Calculated properties

compound	space group	case	method	substitution energy E_sub [eV]
ZrCo4Au	F-43m	Pt replacing Co, sublattice concentration 1/16	HSE06 hybrid DFT	-1.1
CaZnGe	P63/mmc	Cu replacing Zn, sublattice concentration 1/8	PET-OMat-S (machine-learned potential)	0.1